Compound  Space group  Case  Theory  Remark  Result
YSiTe3  P-31m  nanosheet, 2 layers  optB88-vdW  -  harmonic average of the effective mass of holes over crystal directions 0.255 mₑ
Sc3AlTe6  R-3  -  r2SCAN  -  average volume per atom 29.2 Å3/atom
In5AlN5As  P3m1  Ge_Al defect, 1 in 4  r2SCAN  -  cell parameter a 3.565 angstrom; unit-cell parameter c 18.02 angstrom; average of the 4 shortest interatomic distances from the doping site 2.185 angstrom; atomic volume change ΔΩ/Ω_0 0.865 %
Ga6Al2N5As3  P1  H_i^× defect, 32-atom cell  r2SCAN-L  -  density of electronic states g(E) within roughly 0.4 eV on either side of the Fermi level 0.106 states/eV per atom
InGeTe3  P21/m  -  PBEsol  -  density of electronic states g(E) within roughly 0.2 eV on either side of the Fermi level 0.357 states/eV per atom
Ga5PAs3Sb  Cm  (010) surface, 4.0 Å film  HSE06  -  conduction band minimum below the vacuum level 3.44 eV
Y4N3  Pm-3m  O substituting for N, 1 in 24  HSE06  doubtful  density of electronic states g(E) within roughly 0.4 eV on either side of the Fermi level 0.295 states/eV per atom
Gd3Ag3Si2Ge  P-62m  -  HSE06  doubtful: it includes the strain energy of another functional's geometry  formation energy per atom -0.62 eV per atom